Q: What does r2SCAN meta-GGA give for an O atom (bonded to 2 Ga and 1 Zn; 2.81 Å from the defect) at an O vacancy with one H 3.1 Å away (charge -1; as H on metal; the missing O was bonded to 3 Ga; the metals nearest to the vacant site are Ga at 1.6 Å, Ga at 2.3 Å, Ga at 2.6 Å, Ga at 3.0 Å and Zn at 3.2 Å) in amorphous In-Ga-Zn oxide (In:Ga:Zn = 1:4:1) (remark: such values missed their lab check; a learned potential made the glass; it may ionize in a larger cell; metals trap two of the electrons, and in HSE06 such forms are almost never as stable as charge +1; includes a lasting rearrangement of the glass)?
A: The ¹⁷O quadrupole coupling C_Q (eQV_zz/h) is 5.64 MHz and the EFG asymmetry parameter η is 0.66.

Task: estimate the r2SCAN on HSE06 geometries result for the Li<sub>i</sub>–Sn<sub>Hf</sub> pair in m-hafnium(IV) oxide (charge 0, spin 1/2, about C1 symmetry, nucleus: O with 2 Hf at 2.03 to 2.12 Å, 1 Sn at 2.18 Å and 1 Li at 2.21 Å, 2.18 Å from the atom with the most spin) (remark: this charge is never the stable one; in a test radical the isotropic part was over 25% off the all-electron value).
Answer: ¹⁷O Fermi contact term -90.1 MHz and axial component of the ¹⁷O hyperfine tensor, (A∥ − A<sub>iso</sub>)/2 -11.2 MHz

Q: What does HSE06 hybrid DFT give for the O<sub>N</sub>–B<sub>N</sub> pair in h-boron nitride in P6<sub>3</sub>/mmc (at the measured lattice, charge 0, spin 1/2, about C1 symmetry, nucleus: N with 3 B at 1.44 to 1.45 Å, 3.27 Å from the atom with the most spin, the lower in isotropic coupling's size of 2 such)?
A: The ¹⁴N principal hyperfine coupling constant (smallest in magnitude) is 2.30 MHz, the principal component of A(¹⁴N) with the second-largest magnitude is 2.35 MHz, the largest-magnitude principal value of the ¹⁴N hyperfine tensor is 4.66 MHz and the core-polarization correction to the ¹⁴N Fermi-contact hyperfine coupling is -0.63 MHz.

Task: estimate the HSE06-D3(BJ)//r2SCAN+rVV10 result for the reaction Ba* + 2 F* + HCOOH(g) → Ba vacancy + BaF(HCOO)(g) + HF(g) at a top Ba atom (originally bonded to 7 F) on BaF<sub>2</sub>(111) surface (1.48 nm^2 surface supercell) (remark: r2SCAN+rVV10 missed its lab check on which materials etch).
Answer: net reaction energy per atom removed 5.59 eV

Task: estimate the rev-vdW-DF2 result for outward F diffusion at Cu(111) (3 F adatoms per cell (5.9 per nm²), the least tightly bound one going from its lowest-energy absorbed state 2.15–4.3 Å deep to the lowest-energy one up to 2.15 Å deep, the rest staying on the surface) (remark: not checked against measurements; a host atom moved far off its site; metastable, as a structure with a displaced host atom lies lower; a lower minimum on the inner side makes the barrier from there higher; the saddle leads to a state with a displaced host atom; not the effective barrier, as the route passes a lower minimum that would trap the atom).
Answer: transition-state energy relative to the initial state, excluding zero-point energy 0.00 eV

Task: estimate the PBE0-D3(BJ) on r2SCAN+rVV10 geometries result for the reaction Si-C + HCl → Si-Cl + H-C of one molecule with one Si-C bond in amorphous Si<sub>46</sub>N<sub>32</sub>C<sub>26</sub>H<sub>28</sub> (SiCN:H, [H] = 21 at.%) (at one 1.96 Å bond picked for a low transition state and as typical, with the attacked Si bonded to 2 N and 2 C, and the leaving C to 1 H and 3 Si at angles of 106°, 114° and 120° to the bond) (remark: barely checked against measurements; the glass is a bond-switching model; this glass's gap and easiest reactions may be those of defects; probably about 0.2 eV too low, to judge by coupled cluster on molecules).
Answer: energy of the activated complex relative to the free gas and the bare glass 0.49 eV and transition-state energy above the molecule's lowest state beside the bond 1.07 eV

Q: What does DD-PBE0 on HSE06 geometries give for an Ir<sub>Zn</sub> center in zincite (zinc monoxide) (charge 0, spin 3/2, about C3v symmetry, nucleus: Zn with 4 O at 1.96 to 1.98 Å, 3.26 Å from the atom with the most spin, mean of 6 alike) (remark: the isotropic part lacks core polarization)?
A: The isotropic part of the zinc-67 hyperfine coupling is -1.37 MHz and the axial component (A∥ − A<sub>iso</sub>)/2 of the ⁶⁷Zn hyperfine tensor is -0.20 MHz.

Q: What does HSE06 on r2SCAN+rVV10 geometries give for t-phase Hf<sub>0.5</sub>Zr<sub>0.5</sub>O<sub>2</sub> (space group P42/nmc) with 12.5 cation% Ce (Hf<sub>14</sub>Zr<sub>14</sub>Ce<sub>4</sub>O<sub>64</sub> SQS supercell, one configuration, matched to the polar phase's (111) plane at +2% biaxial strain, own lowest-energy orientation) (remark: not checked against measurements; the tetragonal cell is distorted, and is tetragonal only on average)?
A: The ΔE<sub>HOMO</sub> relative to the polar Pca2_1 film, aligned at the anions is -0.10 eV and the E<sub>CBM</sub> − E<sub>CBM</sub>(polar Pca21 film), aligned at the anions is 0.07 eV.

Task: estimate the r2SCAN+rVV10 result for the band of the skeletal bend at CH bonded to two C and Hf (the 2nd highest in wavenumber of 3 such; one mode per cell) at the reacting site after the step O-H* + Hf(MeCp)2Me(OMe) → O-Hf(MeCp)Me(OMe)* + MeCpH on α-cristobalite SiO2(101) with 4.9 single silanols per nm² (1.6 nm² cell) (remark: not checked against measurements; the product may have lower forms).
Answer: IR intensity per cell with the field normal to the surface 0.2 km/mol

Task: estimate the PBEsol ΔSCF on HSE06 geometries result for a Ga atom (bonded to 3 N at 1.86 to 1.87 Å; 2.4 Å from the defect's centre; 3.4 Å into the GaN from the interface at the Ga face (0001) of GaN) at an N vacancy (charge +3; 4.2 Å into the GaN from the interface at the Ga face (0001) of GaN) in a stack of pseudomorphic Al<sub>0.25</sub>Ga<sub>0.75</sub>N layer on a GaN(0001) substrate (remark: atoms' shifts narrowly missed their lab check; one small model of the interface; the alloy is an ordered stand-in; a final state kept from drawing electrons into an empty level).
Answer: shift in the gallium 2p core-electron binding energy from its mean inside the pristine GaN 1.72 eV, initial-state term of the Ga 2p XPS chemical shift, measured from the mean peak position within the GaN layer of the defect-free model 1.95 eV and core-hole relaxation part of the Ga 2p chemical shift with respect to the mean line inside the defect-free GaN -0.23 eV

Q: What does ωB97M-V//ωB97X-D3(BJ) give for gaseous Hf(vinyl)(NMe2)3 (name: tris(dimethylamido)(vinyl)hafnium) (remark: not checked against measurements)?
A: The vertical IP is 7.92 eV and the adiabatic IE is 7.15 eV.

Q: What does RPBE//r2SCAN+rVV10 give for the etch step HCl(g) → Cl (on 1 Zn) + H (on 1 S), with the surface's Zn-S parted (HCl splitting its H-Cl bond, starting over Zn and S) on bare zinc-blende ZnS(110) (supercell cross-section 1.22 nm²) (remark: not checked against measurements)?
A: The reactant adsorption energy (negative if bound) is -0.08 eV, the E(product) − E(separated reactants) is 0.22 eV and the ΔE of the same dissociation, separated reactants to lowest-energy product found, bonding not necessarily as in the equation is -0.05 eV.

Task: estimate the HSE06 hybrid DFT result for Rh on Li's site in ferroelectric LiTaO3 in R3c (remark: a charge may not be stable).
Answer: zero-phonon line for hole capture in charge state +1 3.78 eV, d<sub>FC</sub> (hole capture, initial charge state +1) 1.56 eV, mean phonon energy of the q → q + 1 hole-capture transition with q = +1 58 meV, lower bound on the Huang–Rhys factor S for hole capture in charge state +1 26.9, classical activation energy for non-radiative capture of a hole by the defect with charge +1 0.79 eV and vertical emission energy for radiative hole capture by the +1 state 2.22 eV

Task: estimate the rev-vdW-DF2 result for solid C8H18S2Te (SMILES CC(C)(C)S[Te]SC(C)(C)C) (molecular crystal, space group C2/c, 2 formula units per primitive cell) (remark: this method missed its lab check on differences between like compounds; probably too high, as the crystal has no thermal expansion or disorder).
Answer: sublimation entropy ΔS<sub>sub</sub> at 298 K and 1 bar 223 J/(mol K)

Task: estimate the HSE06 on r2SCAN geometries result for an O atom (bonded to 1 In, 1 Ga and 1 Zn; to 1 In, 1 Ga and 2 Zn without the defect; 1.73 Å from the defect) at an O vacancy (charge 0; the missing O was bonded to 1 In and 2 Zn; nearest metals Zn at 1.9 Å, Zn at 2.0 Å, Ga at 2.7 Å, In at 2.7 Å and Zn at 3.5 Å) in amorphous indium gallium zinc oxide with an atomic ratio of In:Ga:Zn = 1:1:2 (remark: such values missed their lab check; a learned potential made the glass; the sign means little, as η is near 1).
Answer: ¹⁷O quadrupole coupling C_Q (eQV_zz/h) -3.38 MHz

Q: What does r2SCAN meta-GGA give for interstitial O near the interface of amorphous HfO2 on amorphous InGaZnO4 (1.1 Å into the amorphous HfO2 from interface 2, bonded to 1 Hf + 1 O + 1 Zn at charge +2, bonded to 3 Hf at charge -2) (remark: one site in one model; shallow levels aren't counted; its depth differs with its charge)?
A: The stable charge state at the VBM of amorphous InGaZnO<sub>4</sub> is 1 e and the q at E<sub>F</sub> = E<sub>CBM</sub> of amorphous InGaZnO<sub>4</sub> is -2 e.

Q: What does PBEsol on r2SCAN geometries give for Rh migration by the vacancy mechanism in RuSi in Pm-3m (on Si's site, paired with a vacancy of Si, rich limits set by the pure elements or spontaneous vacancies, ignoring other compounds) (remark: the same calculation in r2SCAN missed its lab check; an upper bound; diffusion in real samples may be far faster)?
A: The Q with thermal equilibrium vacancies (Ru-rich limit) is 2.12 eV and the Q with thermal equilibrium vacancies (Si-rich limit) is 3.04 eV.

Task: estimate the HSE06-D3(BJ) on r2SCAN+rVV10 geometries result for one Xe atom on free-standing monolayer h-BN with a 13-atom hole (the three rings about one B) whose 9 rim atoms each carry one H (remark: r2SCAN+rVV10 missed its lab check on the few such cases measured; partly strain, at r2SCAN+rVV10's lattice constant; only a gas that has settled in a well meets a barrier).
Answer: transition-state energy E<sub>TS</sub> for crossing the membrane, relative to the free gas -0.146 eV

Task: estimate the HSE06 on r2SCAN+rVV10 geometries result for polar orthorhombic ZrO<sub>2</sub> (space group 29) with a cation-site Ti fraction of 12.5% (Zr<sub>28</sub>Ti<sub>4</sub>O<sub>64</sub> SQS (one configuration), (111) film strained biaxially by 0%, collective polarization reversal, anions crossing the cation planes, Pbcm-mediated).
Answer: calculated band gap (at the transition state) 4.6 eV

Q: What does harmonic transition-state theory on optB88-vdW//rev-vdW-DF2 give for SiH<sub>3</sub>Cl* → SiH<sub>3</sub>* + Cl* on the Si-terminated MnP-type RhSi(011) surface (b < a < c setting) with 12.6 Si nm⁻² preadsorbed (cell cross-section 1.58 nm^2) (remark: the same calculation in rev-vdW-DF2 missed its lab check on clean surfaces' barriers; the search may have missed a lower arrangement of the layer)?
A: The base-10 logarithm of the forward reaction rate constant in s⁻¹ at 200 °C is 6.1, the base-10 logarithm of the forward reaction rate constant in s⁻¹ at 300 °C is 7.0, the base-10 logarithm of the forward reaction rate constant in s⁻¹ at 400 °C is 7.7 and the log₁₀ of the surface reaction probability per collision from the gas phase at 300 °C is -4.6.

Task: estimate the LAK on r2SCAN geometries result for an In atom (bonded to 4 O at 2.02 to 2.08 Å) in amorphous In-Ga oxide (In:Ga = 1:5) (defect-free, quenched sample 8) (remark: such values missed their lab check, which had only other elements; a learned potential made the glass).
Answer: QCC C_Q for In-115 228 MHz

Q: What does r2SCAN+rVV10 on rescaled rev-vdW-DF2 geometries give for a single hydrogen atom substituted into the rhodium lattice 4.0 Å beneath the (110) face (H off-centre in the vacancy, vacancy formation energy included) (remark: the same calculation in rev-vdW-DF2 missed its lab check on pure metals)?
A: The substitutional energy of H in place of Rh (H from ½ H<sub>2</sub> gas, Rh to bulk Rh) is 1.54 eV and the E<sub>seg</sub> (vs. equivalent site 5.2 Å deep, negative when this site is preferred) is -0.01 eV.

Task: estimate the r2SCAN meta-GGA result for an extra In atom in amorphous Y2O3 (charge 0, mean over cells' lowest sites) (remark: a learned potential made the glass).
Answer: Bader effective charge of In, positive for electron loss 0.17 e and total magnetic moment 1 μB

Q: What does harmonic transition-state theory on r2SCAN+rVV10//rev-vdW-DF2 give for the reaction cyclo[C(CH)CCCHCH]* → CHCCHCHCC* on Al-terminated D023-ZrAl3(110) (remark: the same calculation in rev-vdW-DF2 missed its lab check on barriers)?
A: The base-10 logarithm of the forward reaction rate constant in s⁻¹ at 200 °C is -4.2, the base-10 logarithm of the forward reaction rate constant in s⁻¹ at 300 °C is -1.1, the base-10 logarithm of the forward reaction rate constant in s⁻¹ at 400 °C is 1.0 and the base-10 logarithm of the reverse reaction rate constant in s⁻¹ at 300 °C is 4.5.

Task: estimate the r2SCAN meta-GGA result for an extra Zr atom in amorphous HfO2 (charge +3, mean over cells' lowest sites) (remark: a learned potential made the glass; charge or spin leaves the guest in some cells).
Answer: Bader effective charge of Zr, positive for electron loss 2.50 e and total magnetic moment 1 μB

Task: estimate the r2SCAN+rVV10 result for a shorted capacitor of wurtzite ZnO (0001) between W(110) electrodes (8 cation planes thick, bcc W strained to fit the film, single domain) (remark: not checked against measurements; an interface reacted; sensitive to the k-mesh; a band edge is near the Fermi level in r2SCAN+rVV10, so carriers may spill into the film).
Answer: electric displacement D at the film center 86.3 μC/cm²

Task: estimate the HSE06 ΔSCF on r2SCAN+rVV10 geometries result for a C atom (in C5H9O2; bonded to 3 H and C; one of 2 alike) of reacted acetylacetone (enol) (turned into C5H9O2 (with H from the slab, on Si)) on Si(111), with one H on each top Si atom (coverage 0.87 per nm²) (remark: not checked against measurements; other products may be lower).
Answer: C 1s binding energy shift referenced to gas-phase 2,4-pentanedione (C bonded to 3 H and C), mean over 2 such atoms -1.72 eV

Task: estimate the r2SCAN+rVV10 result for a surface O atom (bonded to 2 Ga, and to Zn of the adsorbate; 2.0 Å below the adsorbate-free surface's top heavy atom) beside the adsorbed product of the step O-ZnEt* + H2O → O-Zn(OH)* + C2H6 (earlier: ZnEt2 binds at O-H and loses Et as C2H6) on hydroxylated β-Ga2O3(010), with 5.8 terminal OH and 5.8 bridging OH per nm² (coverage 0.73 per nm²) (remark: the product may have lower forms).
Answer: length of the shortest oxygen–gallium bond 1.78 Å, O-Ga bond length (max) 1.87 Å and surface–adsorbate O–Zn bond length 1.89 Å

Q: What does harmonic transition-state theory on optB88-vdW//rev-vdW-DF2 give for the reaction PtCl2(CO)2* → PtCl2(CO)* + CO* on Si-terminated PtSi(011) (axes b < a < c) precovered with 15.8 Si per nm² (cell cross-section 1.58 nm^2) (remark: the same calculation in rev-vdW-DF2 missed its lab check on clean surfaces' barriers; the surface itself rearranges; an adsorbed state may be short-lived; the search may have missed a lower arrangement of the layer; only an estimate, as no saddle converged; may be too fast, as any rise to the separated fragments isn't counted)?
A: The base-10 logarithm of the forward reaction rate constant in s⁻¹ at 200 °C is 9.4, the base-10 logarithm of the forward reaction rate constant in s⁻¹ at 300 °C is 10.3 and the base-10 logarithm of the forward reaction rate constant in s⁻¹ at 400 °C is 11.0.

Task: estimate the r2SCAN ΔSCF result for an O atom (of a hydroxyl; neighbours Zn at 1.99 Å (which has 4 O), Zn at 1.99 Å (3 O), Zn at 2.25 Å (4 O); H at 0.993 Å; 0.99 Å from the defect) at an O vacancy holding two H (charge +2; as one H on metal and a hydroxyl; the missing O was bonded to 4 Zn; nearest metals Zn at 1.9 Å, Zn at 1.9 Å, Zn at 2.1 Å, Zn at 3.2 Å and Zn at 3.4 Å) in amorphous oxide of In and Zn in the atomic ratio 1:3 (remark: a learned potential made the glass; without the cell's charged background, about 0.2 eV higher per unit of positive charge).
Answer: O 1s core-level binding energy shift relative to the O average in the defect-free film 1.99 eV

Q: What does r2SCAN on r2SCAN+rVV10 geometries give for an O atom (bonded to H and C, and to In of the surface; donating an H bond to O) of intact adsorbed MeOH on bare (111) slab of bixbyite-phase In<sub>2</sub>O<sub>3</sub> (areal coverage of 0.56 per square nanometer)?
A: The ground-state q<sub>Bader</sub>(O) is -1.24 e, the Bader charge on O in the core-hole state, including the charge of the hole is -0.78 e and the increase in the adsorbate's Bader electron population with the core hole (an overestimate of the charge transfer) is 0.20.

Task: estimate the rev-vdW-DF2//r2SCAN+rVV10 result for the ligand transfer F* + HBr → Br* + HF, which hands Br to a top Si atom (originally bonded to 3 N and 1 F) on β-Si3N4(0001) with 6.0 F and 6.0 NH per nm² (1.50 nm² cell) (remark: not checked against measurements).
Answer: adsorption energy before reaction (negative if bound) -0.21 eV, net reaction energy including product desorption, relative to the separated reactants 0.66 eV, reaction energy from the separated reactants to the adsorbed products, before desorption 0.45 eV and product desorption energy 0.21 eV